DFT (PBEsol) run on Cl at the coincidence interface of Mo(110) with bcc Ta(110), one solute atom per 0.63 nm², matched at 9:8 surface cells, rotated by 19.5°, Ta strained by 1.1% and 1.1% (remark: the same calculation in r2SCAN missed its lab check; an idealized interface, with no sites tried inside the Ta; an atom of the conductor has entered the other material) finished: change in Griffith work of interfacial separation per solute atom (Rice-Wang, negative if embrittling), solute on the molybdenum fracture surface = -5.23 eV
DFT (PBEsol) run on W at the (10-13)[1-210] symmetric tilt grain boundary in hcp Ru, one solute atom per 0.67 nm² (remark: only its sign in r2SCAN was checked against measurements) finished: Rice-Wang change in cleavage work per impurity atom (negative when embrittling), impurity left in place on cleavage = 0.54 eV
RPBE run on copper impurity at the CSL Σ9 (221)[1-10] symmetric tilt boundary in fcc iridium, 1 solute atom per 0.89 nm² (remark: only its sign in r2SCAN was checked against measurements) finished: Rice-Wang change in cleavage work per impurity atom (negative when embrittling), impurity left in place on cleavage = -0.27 eV
DFT (r2SCAN) run on Bi solute atom at the Σ3 (112) symmetric tilt grain boundary about [1-10] in fcc Cu, 1 solute atom per 0.63 nm² (remark: only its sign was checked against measurements) finished: free-surface minus interface segregation energy per solute atom (Rice-Wang, negative = embrittling), with the most stable site on either fracture surface = -2.47 eV, change in work of separation per unit area (solute at its most stable site on either fracture surface) = -0.63 J m-2
RPBE run on S substituting for Al at the Σ3 (111)[1-10] symmetric tilt grain boundary in IrAl with the CsCl structure, 1 solute atom per 0.62 nm² (remark: not checked against measurements; the fracture surfaces are metastable) finished: Rice-Wang change in cleavage work per impurity atom (negative when embrittling), impurity left in place on cleavage = -2.21 eV
DFT (r2SCAN) run on Ag at the coincidence interface of Cu(111) with Ru(0001), one solute atom per 0.72 nm², matched at 13:12 surface cells, rotated by 16.1°, Ru strained by -2.7% and -2.7% (remark: this method missed its lab check; an idealized interface, with no sites tried inside the Ru; the conductor would break within itself first) finished: change in Griffith work of interfacial separation per solute atom (Rice-Wang, negative if embrittling), solute on the copper fracture surface = -0.56 eV, solute-induced change in work of separation, with the solute on the Cu side after fracture = -0.12 J m-2
DFT (PBEsol) run on interstitial F at the Σ5 (310)[001] symmetric tilt grain boundary in CsCl-type RuAl, one solute atom per 0.84 nm² (remark: not checked against measurements) finished: Rice-Wang change in cleavage work per impurity atom (negative when embrittling), impurity left in place on cleavage = -2.77 eV
DFT (PBEsol) run on bcc Mo symmetric tilt Σ9 (114)/[1-10] GB with Al solute, 1 solute atom per 0.84 nm² (remark: only its sign in r2SCAN was checked against measurements) finished: Rice-Wang change in cleavage work per impurity atom (negative when embrittling), impurity left in place on cleavage = -0.78 eV
DFT (r2SCAN) run on Cl substituting for Al at the Σ5 (210)[001] symmetric tilt grain boundary in NiAl with the CsCl structure, 1 solute atom per 0.73 nm² (remark: not checked against measurements; a lower, rearranged form isn't counted; the host has moments that may be an artifact) finished: Rice-Wang change in cleavage work per impurity atom (negative when embrittling), impurity left in place on cleavage = -3.18 eV, ΔW_sep (solute at its as-cleaved surface site) = -0.69 J m-2, E_seg^FS (substitutional in bulk NiAl → as-cleaved surface site, negative = bound) = -5.28 eV
DFT (PBEsol) run on oxygen interstitial at the coincident-site interface joining RuAl(110) to the Si-terminated 3C-SiC(111) face, interfacial solute density of one atom per 1.64 nm², 13:20 surface cells in coincidence at 16.1°, SiC side strained by 0.8% and -1.3% (remark: the same calculation in r2SCAN missed its lab check; an idealized interface, with no sites tried inside the SiC; includes a transfer of charge that parted faces wouldn't have) finished: free-surface minus interface segregation energy per solute atom (Rice-Wang, negative = embrittling), with the solute on the SiC fracture surface = -0.96 eV
RPBE run on H at the Σ9 (114)[1-10] symmetric tilt grain boundary in bcc W, one solute atom per 0.85 nm² (remark: only its sign in r2SCAN was checked against measurements) finished: free-surface minus interface segregation energy per solute atom (Rice-Wang, negative = embrittling), with the most stable site on either fracture surface = -0.87 eV
RPBE run on interstitial boron at the (103)/[010] symmetric tilt boundary in MoSi2 (C11b structure), 1 solute atom per 0.99 nm² (remark: not checked against measurements) finished: Rice-Wang change in cleavage work per impurity atom (negative when embrittling), impurity left in place on cleavage = -1.48 eV
DFT (PBEsol) run on sulfur segregated at the Mo(110)∥Si-terminated 3C-SiC(111) coincidence interface, interfacial solute density of one atom per 0.84 nm², 6:5 surface cells in coincidence at 19.5°, SiC side strained by 2.3% and 0.2% (remark: the same calculation in r2SCAN missed its lab check; an idealized interface, with no sites tried inside the SiC) finished: change in Griffith work of interfacial separation per solute atom (Rice-Wang, negative if embrittling), solute on the molybdenum fracture surface = -2.49 eV
DFT (r2SCAN) run on copper substituted for aluminum at the symmetrical Σ11 (113)[1-10] tilt boundary in Al3Sc with the L1_2 structure, 1 solute atom per 1.11 nm² (remark: not checked against measurements) finished: free-surface minus interface segregation energy per solute atom (Rice-Wang, negative = embrittling), with the most stable site on either fracture surface = -0.03 eV, change in work of separation per unit area (solute at its most stable site on either fracture surface) = 0.00 J m-2, solute segregation energy to the free surface of Al3Sc, substitutional bulk reference, most favourable site on either fracture surface (negative favours segregation) = 0.09 eV
DFT (PBEsol) run on Cl substituting for Ir at the coincidence interface of IrAl(110) with Ta-terminated WC-type TaN(0001), one solute atom per 1.14 nm², matched at 9:16 surface cells, rotated by 5.9°, TaN strained by -0.4% and -4.2% (remark: the same calculation in r2SCAN missed its lab check; an idealized interface, with no sites tried inside the TaN; the conductor would break within itself first) finished: free-surface minus interface segregation energy per solute atom (Rice-Wang, negative = embrittling), with the solute on the IrAl fracture surface = -2.89 eV
RPBE run on interfacial Nb in the Mo(110)/N-TiN(111) coincidence interface (N-terminated TiN), interfacial solute density of one atom per 0.98 nm², 14:13 surface cells in coincidence at 0.8°, TiN side strained by 0.2% and -2.7% (remark: the same calculation in r2SCAN missed its lab check; an idealized interface, with no sites tried inside the TiN; the fracture surfaces are metastable) finished: free-surface minus interface segregation energy per solute atom (Rice-Wang, negative = embrittling), with the solute on the TiN fracture surface = -1.55 eV
DFT (r2SCAN) run on arsenic substituted for silicon at the coincidence interface between silicon-terminated CoSi2(111) and titanium (0001), 1 solute per 0.86 nm², 7:12 surface unit cell match, twist angle 10.9°, Ti strain -2.2% and -2.2% (remark: this method missed its lab check; an idealized interface, with no sites tried inside the Ti; the partner has distorted; the fracture surfaces are metastable; the host has moments that may be an artifact; the interface was relaxed in a higher electronic state; the conductor would break within itself first) finished: free-surface minus interface segregation energy per solute atom (Rice-Wang, negative = embrittling), with the solute on the CoSi2 fracture surface = -0.76 eV, change in interfacial work of separation ΔW_sep per area, solute on the CoSi2 side after fracture = -0.14 J m-2
RPBE run on interstitial H at the (101) twin boundary in C54 TiSi2, one solute atom per 0.80 nm², with a the shortest axis and c the longest (remark: not checked against measurements) finished: free-surface minus interface segregation energy per solute atom (Rice-Wang, negative = embrittling), with the most stable site on either fracture surface = -1.03 eV
DFT (r2SCAN) run on copper impurity at the CSL Σ9 (114)[1-10] symmetric tilt boundary in fcc rhodium, 1 solute atom per 1.23 nm² (remark: only its sign was checked against measurements; the host has moments that may be an artifact; the fracture surfaces are metastable) finished: free-surface minus interface segregation energy per solute atom (Rice-Wang, negative = embrittling), with the most stable site on either fracture surface = -0.39 eV, change in work of separation per unit area (solute at its most stable site on either fracture surface) = -0.05 J m-2
DFT (r2SCAN) run on H in an interstitial site of the (101) symmetric tilt grain boundary about [010] in θ-CuAl2, 1 solute atom per 0.92 nm² (remark: not checked against measurements; a lower structure of the clean boundary exists) finished: free-surface minus interface segregation energy per solute atom (Rice-Wang, negative = embrittling), with the most stable site on either fracture surface = -0.65 eV, change in work of separation per unit area (solute at its most stable site on either fracture surface) = -0.11 J m-2, E(solute at its most stable site on either fracture surface) − E(solute on an interstitial site in bulk CuAl2) = -0.79 eV
DFT (PBEsol) run on Si_Sc at the Al3Sc(111)//Ti(0001) CSL interface, 1 solute per 0.87 nm², 1:4 surface unit cell match, twist angle 0°, Ti strain -1.6% and -1.6% (remark: the same calculation in r2SCAN missed its lab check; an idealized interface, with no sites tried inside the Ti; the conductor would break within itself first) finished: change in Griffith work of interfacial separation per solute atom (Rice-Wang, negative if embrittling), solute on the titanium fracture surface = 0.93 eV
RPBE run on interstitial N at the Σ3 (111)[1-10] symmetric tilt grain boundary in fluorite NiSi2, 1 solute atom per 0.88 nm² (remark: not checked against measurements) finished: free-surface minus interface segregation energy per solute atom (Rice-Wang, negative = embrittling), with the most stable site on either fracture surface = -0.07 eV
RPBE run on Si at the coincidence interface of Cu(111) with N-terminated TiN(111), one solute atom per 0.66 nm², matched at 4:3 surface cells, rotated by 30°, TiN strained by -2.4% and -2.4% (remark: the same calculation in r2SCAN missed its lab check; an idealized interface, with no sites tried inside the TiN) finished: change in Griffith work of interfacial separation per solute atom (Rice-Wang, negative if embrittling), solute on the copper fracture surface = 0.00 eV
DFT (PBEsol) run on S substituting for Co at the coincidence interface of B20 CoSi(001) with Ru(0001), 1 solute per 0.96 nm², 5:15 surface unit cell match, twist angle 11.6°, Ru strain 2.5% and -1.4% (remark: the same calculation in r2SCAN missed its lab check; an idealized interface, with no sites tried inside the Ru; the interface was relaxed in a higher electronic state; the conductor would break within itself first) finished: change in Griffith work of interfacial separation per solute atom (Rice-Wang, negative if embrittling), solute on the ruthenium fracture surface = -3.20 eV
RPBE run on Cl substituting for Rh at the Σ3 (111)[1-10] symmetric tilt grain boundary in RhAl with the CsCl structure, 1 solute atom per 0.61 nm² (remark: not checked against measurements; a lower, rearranged form isn't counted; the fracture surfaces are metastable) finished: free-surface minus interface segregation energy per solute atom (Rice-Wang, negative = embrittling), with the most stable site on either fracture surface = -3.79 eV
RPBE run on S impurity at the coincidence interface of (110)-oriented Mo and (0001)-oriented Ru, 1 solute per 1.05 nm², 15:16 surface unit cell match, twist angle 24.7°, Ru strain 3% and 0.9% (remark: the same calculation in r2SCAN missed its lab check; an idealized interface, with no sites tried inside the Ru) finished: change in Griffith work of interfacial separation per solute atom (Rice-Wang, negative if embrittling), solute on the molybdenum fracture surface = -3.08 eV
RPBE run on interfacial Pd in the Cu(111)/Si3N4(0001) coincidence interface (beta polymorph of Si3N4), interfacial solute density of one atom per 0.50 nm², 9:1 surface cells in coincidence at 0°, Si3N4 side strained by -0.3% and -0.3% (remark: the same calculation in r2SCAN missed its lab check; an idealized interface, with no sites tried inside the Si3N4; the conductor would break within itself first; the fracture surfaces are metastable) finished: change in Griffith work of interfacial separation per solute atom (Rice-Wang, negative if embrittling), solute on the copper fracture surface = 0.06 eV
DFT (r2SCAN) run on Ti replacing Al at the coincidence interface of NiAl(110) with O-terminated α-quartz SiO2(0001), interfacial solute density of one atom per 1.74 nm², 15:8 surface cells in coincidence at 30°, SiO2 side strained by 2.9% and 0.8% (remark: this method missed its lab check; an idealized interface, with no sites tried inside the SiO2; the partner has distorted; the conductor would break within itself first; the fracture surfaces are metastable; the bare oxygen-rich face may have a lower form) finished: free-surface minus interface segregation energy per solute atom (Rice-Wang, negative = embrittling), with the solute on the NiAl fracture surface = 0.96 eV, change in interfacial work of separation ΔW_sep per area, solute on the NiAl side after fracture = 0.09 J m-2